Simulation summary

At the r²SCAN level, a regular Si-Si bond with added H and OH near the interface of SiO2 on Si(001) (model 2) (1.9 Å into the Si from interface 1) (remark: one site in one model; a lower structure may be missing; not checked against measurements) shows a binding energy (positive if bound) relative to a free H atom and a free OH radical (charge 0 before and after) of 6.16 eV, a binding energy (positive if bound) relative to a free H atom and a free OH radical (Fermi level at the VBM of Si) of 6.16 eV, a binding energy (positive if bound) relative to a free H atom and a free OH radical (Fermi level at mid-gap of Si) of 6.16 eV and a binding energy (positive if bound) relative to a free H atom and a free OH radical (Fermi level at the CBM of Si) of 6.16 eV.